DFT results

Crystal & Symmetry & Case & Method & net magnetization [μB per atom] \\
\hline
hexagonal Laves phase Mn2Co3Ge & No. 194 & -1.5% biaxial strain in the (11-20) plane & r2SCAN+rVV10 & 2.1 \\